Calculated properties

When Re_i migration in TaSi2 (tantalum disilicide) (space group P6222, No. 180) is calculated with PBEsol on r2SCAN geometries (remark: not checked against measurements), the migration barrier in all three dimensions is 1.65 eV and the solution energy at the highest saddle point, relative to bulk Re is 6.04 eV. We ran RPBE//rev-vdW-DF2 on MoOF4 on Si/Mo(110) at an Si precoverage of 10.7 atoms/nm² (slab cell with a surface area of 1.12 nm²) (remark: the same calculation in rev-vdW-DF2 missed its lab check on clean surfaces) and found that its adsorption energy E_ads (negative = bound) is -0.23 eV. When an N vacancy near the interface of SiO2 on GaN(1-100) (0.5 Å into the GaN from interface 1, at a site bonded to 3 Ga + 1 Si) is calculated with TASK (remark: one site in one model; a metastable level in HSE06; the defect moves or rebonds away from this site; includes a wider rearrangement of the stack; the same calculation in HSE06 missed its lab check), the (+3/+2) charge transition level above the VBM of GaN is 1.64 eV. We ran r2SCAN molecular dynamics on the recoil ejection of Hf from the surface of aminated m-HfO2(001) surface, with 3.8 nm⁻² bridging NH2 and 3.8 nm⁻² bridging OH (kick along the outward normal to the Hf atom, which has 5 Hf-O and 1 Hf-N bonds to the surface and lies 2.15 Å below the highest atom, 1.06 nm² cell at 0 K, one trajectory after a recoil of 12.29 eV, the departing fragment being the kicked atoms with any ligands that hung on them, less any that have broken away) (remark: may be off, as the trajectory didn't conserve energy well) and found that its fragment rise at 206.8 fs is 3.51 Å, its fragment rise at 260.8 fs is 4.01 Å, its fragment rise at 325.3 fs is 4.50 Å, its fragment rise at 394.3 fs is 5.01 Å, its fragment rise at 454.3 fs is 5.51 Å and its fragment rise at 515.8 fs is 6.01 Å. When a single tantalum adatom at an A-type step, with its square microfacet, on Rh(111) is calculated with r2SCAN+rVV10 (remark: this method missed its lab check on metal adatoms; the adatom is metastable, as it's lower once it enters or rearranges the surface; the slab's magnetism may be an artefact), the adsorption energy at the base of the step, with respect to an isolated atom (negative means binding) is -9.419 eV. When solid Os(C14H20Si2) (C14H20Si2 has SMILES C[Si](C)(c1ccc[cH-]1)[Si](C)(C)[c-]1cccc1) (molecular crystal, space group P21/c, 4 formula units per primitive cell) is calculated with rev-vdW-DF2 (remark: this method missed its lab check on differences between like compounds; this functional's sublimation energies depend on the pseudopotentials), the vibrationless sublimation energy Δ_subE at 0 K is 118.2 kJ/mol, the Δ_subH at 298 K (approximated by static Δ_subE − 2RT) is 113.2 kJ/mol, the intermolecular cohesive energy (molecules fixed in their crystal conformation) is 122.3 kJ/mol and the intramolecular energy change on going from the crystal conformation to the relaxed gas-phase conformation is -4.1 kJ/mol. When the band of the scissor of SiH2 bonded to two Si (mixed with the antisymmetric deformation of SiH3 bonded to Si; one mode per cell) at the reacting site after the step Si2H6(g) → Si2H5* + H* (at the two atoms of one dimer (bare Si and bare Si)) on clean Si0.5Ge0.5(001)-2×1 (2.5 nm² cell) is calculated with r2SCAN+rVV10 (remark: the product may have lower forms), the fraction of the band's vibrational character from the assigned motion is 78 %. We ran r2SCAN with HSE06 band edges on Ag on Si's site in alpha-quartz SiO2 (space group P3221) (in the growth that favours it most, with chemical potentials relative to the elements of 0 eV for Ag and -6.86 eV for Si) (remark: not converged with the cell's size; an unsure finite-size correction; not checked against measurements) and found that its defect formation energy ΔHD,q (q = +3, EF = EV) is 3.24 eV. We ran DFT (r2SCAN) on a Ga atom (bonded to 5 O; 2.57 Å from the defect) at an O vacancy (charge 0; the missing O was bonded to 1 In, 1 Ga and 2 Zn; nearest metals In at 1.7 Å, Zn at 1.9 Å, Zn at 2.2 Å, Ga at 2.6 Å and In at 3.6 Å) in non-crystalline In–Ga–Zn oxide with [In]:[Ga]:[Zn] = 3:2:1 (remark: not checked against measurements; a learned potential made the glass; includes a lasting rearrangement of the glass; with the core hole its sign may differ) and found that its initial-state gallium 1s core-electron binding energy minus its mean value in the film without defects is 0.55 eV and its ΔEB(Ga 1s, initial state) with respect to the same site in the defect-free cell is 0.09 eV. When the W-doped Σ17(410)[001] symmetric tilt grain boundary in fcc Cu (one impurity atom per 0.79 nm²) is calculated with DFT (r2SCAN) (remark: not checked against measurements), the surface segregation energy from a substitutional site in bulk Cu, solute at its most stable site on either fracture surface (negative if bound) is -0.41 eV. We ran DFT (r2SCAN) on an O atom (bonded to 4 Ga; to 3 Ga without the defect; 2.73 Å from the defect) at an O vacancy (charge 0; the missing O was bonded to 3 Ga; nearest metals Ga at 2.1 Å, Ga at 2.1 Å, Ga at 2.3 Å, Ga at 3.0 Å and Ga at 3.2 Å) in Ga2O3 in the amorphous phase (remark: such values missed their lab check; a learned potential made the glass) and found that its ¹⁷O quadrupole coupling C_Q (eQV_zz/h) is -2.72 MHz and its electric field gradient asymmetry parameter is 0.43. When Ag migration by the vacancy mechanism in NbSi2 (space group P6222) (on Si's site, paired with a vacancy of Si, rich limits set by the pure elements or spontaneous vacancies, ignoring other compounds) is calculated with optB86b-vdW on r2SCAN geometries (remark: the same calculation in r2SCAN missed its lab check; diffusion in real samples may be far faster), the activation energy of diffusion with equilibrium vacancies, Nb-rich is 2.31 eV and the activation energy of diffusion with equilibrium vacancies, Si-rich is 3.11 eV. When Be-doped rock-salt MgO (4 Be replacing Mg in 16 formula units) (one quasi-random cell, (001) film clamped to the lattice of NbN, space group P1, pseudocubic axes a ≤ b) is calculated with DFT (PBEsol) (remark: not checked against measurements; the rock-salt cell is far from its ideal form; the film keeps a shear from its dopants' order), the length of lattice vector a is 4.369 Å, the b-axis length is 4.375 Å and the c-axis length is 3.954 Å. We ran LAK on r2SCAN geometries on an O atom (bonded to 2 Ga and 2 Zn; to 1 In, 1 Ga and 1 Zn without the defect; 2.92 Å from the defect) at an O vacancy (charge +2; the missing O was bonded to 1 Ga and 2 Zn; nearest metals Zn at 2.0 Å, Ga at 2.4 Å, Zn at 2.7 Å, Zn at 2.8 Å and Ga at 3.3 Å) in non-crystalline In–Ga–Zn oxide with [In]:[Ga]:[Zn] = 2:1:3 (remark: such values missed their lab check; a learned potential made the glass; includes a lasting rearrangement of the glass; the sign means little, as η is near 1) and found that its ¹⁷O quadrupole coupling C_Q (eQV_zz/h) is 2.45 MHz. When Fe migration by the vacancy mechanism in VN (space group P-6m2) (on V's site, paired with a vacancy of V) is calculated with DFT (r2SCAN) (remark: not checked against measurements; activation energies built on it missed their lab check), the Em in the (001) plane is 2.24 eV, the upper limit on the migration energy for diffusion in all three dimensions is 2.70 eV and the peak energy of the highest impurity–vacancy exchange step, measured from the most strongly bound impurity–vacancy pair is 1.77 eV. When the removal of one surface atom as ZnF2(g) on rearranged surface-fluorinated wz-ZnO(10-10) slab bearing F, with HF adsorbed at an areal density of 4.5 nm⁻² (1.34 nm² slab cell) is calculated with HSE06//r2SCAN+rVV10 (remark: not checked against measurements; a rebuilt layer, which a real surface needn't reach; an upper bound), the energy of removal at the most favourable site found, using surface ligands where any are needed is 2.41 eV. We ran rev-vdW-DF2 on SiH3(NMe2) adsorbed on Co(0001), with a full layer of H in fcc hollows (coverage 1.19 per nm², intact) (remark: not checked against measurements) and found that its adsorption energy (negative if bound) is -0.50 eV. We ran PBEsol on HSE06 geometries on Fe on Mg's site in MgO (space group Fm-3m) (charge +2, spin 2, about D4h symmetry, nucleus: O with 1 Fe at 2.09 Å and 5 Mg at 2.11 to 2.16 Å, 2.09 Å from the atom with the most spin, mean of 2 alike) and found that its a_iso(¹⁷O) is -13.5 MHz, its ¹⁷O anisotropic HFCC A_aniso (A∥ = A_iso + 2A_aniso) is -4.14 MHz, its ¹⁷O nuclear quadrupole coupling e²Qq/h is -1.77 MHz and its N↑ − N↓ in the atom's Voronoi cell is 0.160 electrons. When the Si interstitial (Si_i) in ordered ZnSe0.25S0.75 (space group P-43m, No. 215) (alloy with an ordered atomic arrangement) is calculated with hybrid DFT (HSE06) (remark: a lower state may be missing; the guest may have taken a host atom's site; this method missed its lab check), the maximum stable charge state, q_max is 4 e. We ran r2SCAN-D4/SMD//B3LYP-D4 on Si-O bond breaking by H3PO4(aq) in SiO2 modeled as a Si(OH)3-OSiH3 cluster (1 explicit waters added, 1 mol/L etchant, associative (A) path, not the lowest-lying path found) (remark: this method missed its lab check) and found that its largest free energy barrier at 25 °C measured from the reactants or any preceding minimum is 68.0 kJ/mol. When an O atom (bonded to 3 In and 1 Ga; 3.51 Å from the defect) at interstitial H (charge -1; as a hydroxyl; nearest metals Ga at 2.5 Å, In at 2.7 Å, Ga at 2.7 Å, In at 2.9 Å and Ga at 3.1 Å) in non-crystalline In–Ga–Zn oxide with [In]:[Ga]:[Zn] = 3:1:1 is calculated with DFT (r2SCAN) (remark: such values missed their lab check; a learned potential made the glass; it may ionize in a larger cell; metals trap two of the electrons, and in HSE06 such forms are almost never as stable as charge +1; includes a lasting rearrangement of the glass), the ¹⁷O quadrupole coupling C_Q (eQV_zz/h) is 4.18 MHz and the electric field gradient asymmetry parameter is 0.75. When atomic H adsorbed on Ru(10-15) precovered with 1.2 dmpd per nm² (1.69 nm² cell, dmpd: 2,4-dimethylpentadienyl) is calculated with rev-vdW-DF2, the q_ads (Bader) is -0.29 e, the work-function difference between the surface with and without the adsorbate is 0.04 eV and the highest harmonic vibrational frequency of the adsorbate is 1296 cm⁻¹. When Au at the Al position (Au_Al) in AlN (aluminum nitride) (charge +1, spin 3/2, about C3v symmetry, nucleus: N with 4 Al at 1.87 to 1.90 Å, 4.8 Å from the atom with the most spin, mean of 6 alike) is calculated with r2SCAN on HSE06 geometries, the e²Qq/h (¹⁴N) is -0.05 MHz and the N↑ − N↓ in the atom's Voronoi cell is 0.030 electrons. When gaseous PtF(acac) (name: (acetylacetonato)fluoroplatinum) is calculated with ωB97X-D3(BJ), the zero-point energy EZP is 3.166 eV. When polar orthorhombic (Pca21) ZrO2 with Y on 6.25% of the cation sites and Mo on 3.12% of the cation sites (stress-free, one quasi-random Zr29Y2MoO64 cell) is calculated with DFT (r2SCAN) (remark: not checked against measurements), the unit-cell dimension a is 5.301 Å, the b-axis lattice constant is 5.086 Å and the unit-cell parameter c is 5.111 Å. When Si at the F position (Si_F) in β-yttrium trifluoride (Wyckoff position 4c, coordinated by 3 Y and 8 F at 2.63 Å on average) is calculated with DFT (r2SCAN) (remark: this charge state isn't settled), the r_min(Si–F), charge state q = +5 is 1.68 Å, the off-centre displacement of the Si atom at charge +5 is 1.84 Å, the r_min(Si–F), charge state q = +3 is 1.76 Å, the off-centre displacement of the Si atom at charge +3 is 1.49 Å, the r_min(Si–F), charge state q = +1 is 1.85 Å and the off-centre displacement of the Si atom at charge +1 is 0.83 Å. We ran r2SCAN ΔSCF on the Zr-Zr pair (Zr_Al–Zr_Al) in sapphire (aluminium oxide) (charge -2, atom: Zr with 6 O at 2.11 to 2.27 Å and 1 Zr at 2.49 Å, part of the defect) (remark: such values missed their lab check, which had only other elements) and found that its Zr 3d binding energy minus that of zirconium substituting for aluminum in charge state +1 is -6.92 eV, its Zr 3d initial-state CLS vs. Zr_Al (q = +1) is -6.04 eV and its final-state relaxation contribution to the Zr 3d BE shift (reference: Zr on the Al sublattice at charge +1) is -0.88 eV. We ran ωB97M-V//ωB97X-D3(BJ) on the gas-phase ion-pair formation e⁻ + HfF2(NMe2) → HfF2⁻ + NMe2⁺ (rearranged) + e⁻ (remark: not checked against measurements) and found that its thermodynamic threshold (T = 0 K) is 8.76 eV. We ran r2SCAN molecular dynamics on the recoil ejection of O from the surface of clean (110) face of rutile TiO2 (1.15 nm² cell at 0 K, topmost O with 2 O-Ti bonds to the surface, kick at 50° from the outward normal and a random open azimuth) (remark: not checked against measurements) and found that its minimum recoil kinetic energy needed to escape the surface is 10.8 eV and its ratio of threshold recoil energy to frozen-atom removal energy is 1.32. We ran r2SCAN+rVV10 on the band of the S-H stretch of weakly hydrogen-bonded SH bonded to Ge (2 modes per cell) at the reacting site before the step S-H* + MoO2Cl2 → S-MoO2Cl* + HCl on germanium (100)-(2×1) surface with one SH group and one hydrogen atom per dimer and the groups lined up on one side of the row (1.3 nm² per periodic cell) and found that its intensity-weighted average harmonic wavenumber is 2600 cm⁻¹ and its ω_harm (D in place of H) is 1867 cm⁻¹. When the Ag interstitial (Ag_i) in ordered Hf0.5Zr0.5O2 (space group P21, No. 4) (alloy with an ordered atomic arrangement) is calculated with hybrid DFT (HSE06) (remark: the guest may have taken a host atom's site), the r_min(Ag–O), charge state q = -1 is 2.31 Å. When Cr at the In position (Cr_In) in ordered In0.5Al0.5P (space group P-4m2, No. 115) is calculated with hybrid DFT (HSE06) (remark: a charge may not be stable; this method missed its lab check), the lowest stable charge state is -2 e.